| Compound | Theory | Bulk modulus [GPa] |
|---|---|---|
| Heusler Ru2MnSb | r2SCAN | 211 |